DFT results

an O vacancy with added 2 H near the interface of amorphous Al2O3 on amorphous SiO2, 1.7 Å into the amorphous SiO2 from interface 1 | HISS (remark: one site in one model; the same calculation in HSE06 missed its lab check) | transition level above valence band of amorphous Al2O3 (+2/0) 4.40 eV